{"formula": "tetragonal Y3Rh2In", "sg": "P4/mmm, no. 123", "case": "(110) face, 4.8 Å thick film", "xc": "HSE06 hybrid DFT", "calculated band gap [eV]": 0.00}